Computed values

PBEsol predicts that the rubidium lithium cadmium fluoride RbLiCdF6 [P312, no. 149] has a shear modulus (Hill average) of 8.21 GPa, a Young's modulus (Hill average) of 22.18 GPa, an elastic constant C11 of 37.63 GPa, an elastic constant C12 of 24.60 GPa, an elastic constant C13 of 16.62 GPa and an elastic constant C33 of 33.72 GPa. PET-OMat-S (machine-learned potential) gives In2Ga2AlN5 [R3m] a shear modulus (Hill average) of 80.86 GPa, a Young's modulus (Hill average) of 204.7 GPa, an elastic constant C11 of 264.8 GPa, an elastic constant C12 of 85.23 GPa, an elastic constant C13 of 71.85 GPa and an elastic constant C33 of 324.9 GPa.